Calculated properties

monoclinic Ca₂MgWO₆ (space group P2₁/c) / the RPA on the bulk modulus (on r2SCAN's orbitals) / bulk modulus in the random-phase approximation: 150.8 GPa
Ti₂GaN MAX phase / the RPA on the bulk modulus (on r2SCAN's orbitals) / bulk modulus in the random-phase approximation: 171 GPa [measured: bulk modulus = 189 GPa (hexagonal, fit to compression data up to about 50 GPa)]
La2MgTiO6 (space group P21/c) / the RPA on the bulk modulus (on r2SCAN's orbitals) / bulk modulus in the random-phase approximation: 158.5 GPa
rhombohedral CaAl₂As₂ (space group R3̄m) / the RPA on the bulk modulus (on r2SCAN's orbitals) / bulk modulus in the random-phase approximation: 68.2 GPa